First-principles data

MgPdAs (P4/nmm)
functional: DFT (r2SCAN)
shear elastic modulus: 29.8 GPa
tensile modulus: 80.5 GPa
negative ratio of transverse to axial strain: 0.35
mass density: 6.44 g/cm^3
inverse volume compressibility: 87.5 GPa
universal anisotropy factor AU: 0.12

NiPt2 (Cmcm)
functional: DFT (r2SCAN)
DOS at EF with SOC: 1.03 per eV per atom
cohesive energy with SOC: 5.04 eV atom⁻¹

Ca2Au3Al2 (Cmcm)
functional: DFT (r2SCAN)
intensity reflection coefficient at 450 nm: 47 %
intensity reflection coefficient at 550 nm: 50 %
intensity reflection coefficient at 633 nm: 59 %
intensity reflection coefficient at 650 nm: 61 %

GeO (P212121)
functional: DFT (r2SCAN)
bulk modulus: 30 GPa

BaSrNi2As4 (Amm2)
functional: DFT (r2SCAN)
remark: metallic, and in good metals electrons carry most of the heat
bulk/shear modulus ratio: 2.72
longitudinal elastic wave velocity (vl): 4.19 km/s
speed of sound (transverse waves): 2.08 km/s
average acoustic velocity: 2.34 km/s
θD: 253 K
minimum lattice thermal conductivity κ_min: 0.61 W m⁻¹ K⁻¹

BaSr8Au4 (C2/m)
functional: DFT (r2SCAN)
formation energy per atom: -0.53 eV atom⁻¹

BaAg2S2 (I4/mmm)
functional: r2SCAN shifted to the HSE06 gap
refractive index extrapolated to infinite wavelength: 2.60
high-frequency dielectric constant ε∞: 6.75
refractive index at 589 nm: 2.98
optical birefringence (λ → ∞): 0.201
birefringence at a wavelength of 589 nm: 0.432
direct absorption onset at α = 1 μm⁻¹: 2.07 eV

BaY2PtO5 (P4/mbm)
functional: r2SCAN + spin-orbit coupling
energy separation of the spin-split valence bands: 0.00 meV
valence-band spin-splitting constant: 0.00 eV Å
spin-splitting energy ΔE (CB): 0.00 meV
conduction band spin splitting parameter αc: 0.00 eV Å

La3CuAl4 (Pmmn)
functional: DFT (r2SCAN)
lanthanum 5d occupation number per atom: 2.2
EF-referenced center of mass of the occupied La 5d partial DOS: -1.72 eV
lanthanum 4f occupation number per atom: 0.1
EF-referenced center of mass of the occupied La 4f partial DOS: -1.28 eV
copper 3d occupation number per atom: 9.7
EF-referenced center of mass of the occupied Cu 3d partial DOS: -3.40 eV

NaGaGe (P63/mmc)
functional: DFT (r2SCAN)
calculated energy gap: 0.51 eV

C4H18Cl6Hg3N2O2S2 (P-1)
functional: r2SCAN+rVV10
avg. Bader charge (N): -1.14 e
avg. Bader charge (H): 0.34 e
avg. Bader charge (Hg): 0.79 e
avg. Bader charge (C): 0.10 e
avg. Bader charge (O): -1.24 e
avg. Bader charge (S): -0.18 e

Cs2US2F2 (C2/m)
functional: r2SCAN+rVV10 shifted to the HSE06 gap
RI at 589 nm (vibration direction 13° from a): 1.76
n (λ = 589 nm, E at 16° to c): 1.91
refractive index for 589 nm light polarised parallel to the b-axis: 2.08

Sc4Au3Sn (R-3m)
functional: DFT (r2SCAN)
L*: 68
CIE a*: 0.00
color parameter b*: -6
CIELAB chroma C*: 6

Ba5In5Si (P-6m2)
functional: DFT (r2SCAN)
plasma frequency: 1.95 eV
root-mean-square Fermi velocity: 3.62 ×10⁵ m/s
product of electrical resistivity ρ and carrier mean free path λ: 50.2 ×10⁻¹⁶ Ω m²
minimum plasma energy ħω_p: 1.64 eV
largest intraband plasma frequency: 2.08 eV
ρλ product along the best axis: 46.1 ×10⁻¹⁶ Ω m²

Pd2Zn3 (R-3m)
functional: DFT (r2SCAN)
EFG Vzz (Pd): -6.05 ×10²¹ V/m²
quadrupole asymmetry parameter for palladium: 0.00
magnitude of CQ(Pd): 96.6 MHz
position of the highest-frequency peak in the palladium NQR spectrum: 29.0 MHz

Al2P4S13 (P-1)
functional: r2SCAN+rVV10
electron effective mass parallel to the layers: 2.8 m_0
DOS effective mass md* of the conduction band: 6.0 m_0
CB effective density of states at 300 K: 3.7e+20 cm^-3
energy offset of the second conduction band from the first: 0.00 eV
mh*: 2.8 m_0
in-plane mh*: 2.0 m_0